According to WC, NbP (space group I41md) (-2% uniaxial strain along [110]) has a strain energy of 7.600 meV/atom and a σ (uniaxial, tension positive) of -7.986 GPa.